DFT results

| formula | case | theory | remark | result |
|---|---|---|---|---|
| free-standing (100) slab of nonpolar orthorhombic (Pbcn) ZrO2 with 6 cation layers | bare slab, lateral cell dimensions optimized, areas based on the original cut, indices in the 5.0 × 5.6 × 5.2 Å basis | r2SCAN+rVV10 | not checked against measurements; the Pbcn crystal isn't quite a minimum; the film left that phase as it relaxed, and what it became depends on the search | excess energy per surface area (mean of both faces, relative to the crystal) 1.382 J/m²; energy relative to the bulk monoclinic (P21/c) phase 560.7 meV per cation; magnitude of the difference between its faces' vacuum levels 0.00 eV |
| freestanding (011)-oriented Hf0.5Zr0.5O2 thin film 8 cation layers thick, cut from the ferroelectric orthorhombic Pca2_1 phase | polarization along the c axis, alternating Hf/Zr layers, bare surfaces | r2SCAN+rVV10 | not checked against measurements; includes the effect of the field from its faces' net charge; it may have no barrier to the lower form; only metastable | excess energy per surface area (mean of both faces, relative to the crystal) 2.035 J/m²; energy relative to the bulk monoclinic (P21/c) phase 633.7 meV per cation; energy above the lowest structure found for this film 104 meV per cation |